ferroelectric lithium metaniobate, point defect Ir_Nb by r²SCAN -> Q_Bader(Ir), q = -2 1.64 e